DFT results

When monoclinic PtSO4 (C2/c) is calculated with r2SCAN, the splitting of the top two valence bands is 0.19 eV. We ran r2SCAN on KNbSiO5 (C2/c) and found that its splitting of the top two valence bands is 0.00 eV. When monoclinic C8H10BrN3O2 (Cc) is calculated with r²SCAN+rVV10, the splitting of the top two valence bands is 0.00 eV. We ran r²SCAN+rVV10 on monoclinic Rb2SiTe2Se (C2/m) and found that its splitting of the top two valence bands is 0.05 eV. When orthorhombic Cs5(AsO4)F2 (Amm2) is calculated with r²SCAN+rVV10, the splitting of the top two valence bands is 0.01 eV. We ran r2SCAN on Bi4ZnO9 (P2/c) and found that its splitting of the top two valence bands is 0.00 eV. We ran r²SCAN+rVV10 on Na2BaTiSe4 (I-42m) and found that its splitting of the top two valence bands is 0.25 eV. We ran r²SCAN+rVV10 on CsNi2Se3 (P-3m1) and found that its splitting of the top two valence bands is 0.00 eV. When orthorhombic CsBF4 (Pnma) is calculated with r2SCAN, the splitting of the top two valence bands is 0.00 eV. When monoclinic C6H3ClN2O5 (P2_1) is calculated with r²SCAN+rVV10, the splitting of the top two valence bands is 0.10 eV. We ran r2SCAN on monoclinic SrBePaN3 (P2_1/m) and found that its splitting of the top two valence bands is 0.00 eV. When hexagonal Cs2S (P6_3/mmc) is calculated with r²SCAN+rVV10, the splitting of the top two valence bands is 0.08 eV. We ran r²SCAN+rVV10 on triclinic C12H6O4·2H2O (P-1) and found that its splitting of the top two valence bands is 0.11 eV. We ran r²SCAN+rVV10 on C18H17ClN2O2 (P-1) and found that its splitting of the top two valence bands is 0.00 eV. When monoclinic Fr2Tl3Cl5 (C2/m) is calculated with r²SCAN+rVV10, the splitting of the top two valence bands is 0.20 eV. We ran r²SCAN+rVV10 on cubic In4SnSe4 (Pa-3) and found that its splitting of the top two valence bands is 0.00 eV. When strontium vanadate chlorapatite (Sr5V3O12Cl) is calculated with r2SCAN, the splitting of the top two valence bands is 0.00 eV. We ran r²SCAN+rVV10 on monoclinic Ag2CdSnTe3S (Cm) and found that its splitting of the top two valence bands is 0.12 eV. We ran r2SCAN on SrSn(PO4)2 (C2/c) and found that its splitting of the top two valence bands is 0.03 eV. We ran r²SCAN+rVV10 on SnGe7Te8 (R3m) and found that its splitting of the top two valence bands is 0.34 eV. When triclinic Sr2(HF2)(PF6)F2 (P-1) is calculated with r2SCAN, the splitting of the top two valence bands is 0.02 eV. We ran r2SCAN on phenakite-type Li2MoO4 and found that its splitting of the top two valence bands is 0.00 eV. We ran r²SCAN+rVV10 on orthorhombic La4N2Se3 (Pnma) and found that its splitting of the top two valence bands is 0.00 eV. We ran r²SCAN+rVV10 on triclinic Rb4SnSiSe6 (P1) and found that its splitting of the top two valence bands is 0.01 eV.